First-principles data

Pb4 S1 Se5 Sn4 Te2 (Fmm2) was studied in DFT (r2SCAN), where its ΔE_mix vs. Pmm2 Pb₂Sn₂S₃Te and Pmm2 Pb₂Sn₂Se₃Te equals -1.909 meV per atom.